Calculated properties

Formula & Space group & System & Method & Remark & Result \\
\hline
Ca$_{2}$Au$_{4}$AgAl$_{3}$ & P-4m2 & neutral Au vacancy defect (VAu) (site 1 of 3), 30-atom host supercell, chemical potentials taken from the elemental phases & PBEsol & - & defect formation energy 1.21 eV \\
HfSeTe & P2/m & - & HSE06+D3(BJ) & - & calculated band gap E$_{g}$ 0.00 eV \\
ZrTi$_{4}$VN$_{6}$ & P1 & neutral Ti vacancy defect (Va$_\text{Ti}$) (site 4 of 4), cell size N$_{atoms}$ = 36 & rev-vdW-DF2 & - & density of states within about 0.4 eV of the Fermi energy 0.361 states/eV per atom \\
Ca$_{2}$Ru$_{2}$O$_{7}$ & I4$_{1}$/amd & In-on-Ru substitution (InRu), substitution level 1/8 & PBEsol & - & substitution energy E$_{sub}$ 0.64 eV \\
LaCr$_{6}$S$_{8}$ & R-3 & Cl-on-S substitution (ClS) (3-fold site), substitution level 1/16 & OFR2 & - & density of states within about 0.4 eV of the Fermi energy 0.403 states/eV per atom \\
Ta5CdS12 & P-62m & close pair & rev-vdW-DF2 & doubtful: it includes the strain energy of another functional's geometry & E(pair) − E(isolated defects) 0.214 eV \\
CsLiPbSe$_{2}$ & - & (001) surface slab, thickness: approx. 10 Å, indexing: ordered cell, substitution: Tl for outermost Cs & LDA & - & IP 4.95 eV \\
(11-20) CaTiSb$_{2}$ surface & R3m & film 8.1 angstroms in thickness & r2SCAN & - & work function φ 3.85 eV \\
CaY$_{3}$In$_{8}$ & R3m & - & r2SCAN & - & density of states within about 0.4 eV of the Fermi energy 0.506 states/eV per atom \\
Sc2Sn3Bi & I41/amd & Sb substituting for Sn (next to 2 Bi, 6 Sc and 4 Sn), 1 in 12 & r2SCAN+rVV10+SOC & doubtful: it includes the strain energy of another functional's geometry & substitution energy E$_{sub}$ -0.18 eV \\
Pb$_{4}$Cd$_{2}$SnTe$_{7}$ & Cm & neutral antisite Cd on the Pb sublattice (CdPb) (site 2 of 4), 42-atom host supercell, chemical potentials taken from the elemental phases & PET-MAD-S 1.6 (machine-learned potential) & - & defect formation energy 0.28 eV \\
Li$_{2}$RaGeTe$_{2}$Se$_{2}$ & Fmm2 & - & PBEsol & - & atomic volume 28.7 Å³/atom \\
FeAl & Pm-3m & Cd substituting for Al, 1 in 16 & PBEsol+DMFT & - & largest local d moment surviving at long times in the paramagnet 0.963 μB; highest instantaneous on-site magnetic moment of the d electrons 1.891 μB \\
SrMg$_{6}$Ge$_{2}$ & P4/mmm & - & HSE06 & - & density of states within about 0.4 eV of the Fermi energy 0.280 states/eV per atom \\
ZrSn$_{4}$S$_{7}$Se$_{3}$ & P3m1 & neutral interstitial S (S$_\text{i}$), cell size N$_{atoms}$ = 45 & HSE06+D3(BJ) & - & calculated largest energy gap near the Fermi level 1.263 eV; calculated HOMO-LUMO gap 1.263 eV \\
TaPt$_{2}$ & Cmcm & - & OFR2 & - & density of states within about 0.2 eV of the Fermi energy 0.383 states/eV per atom \\